Rh6NbTa in P4/mmm by LDA (remark: doubtful: it includes the strain energy of another functional's geometry) => energy of mixing ΔE_mix (reference states: TaRh3 and NbRh3, both in space group Pm-3m) 0.584 meV atom⁻¹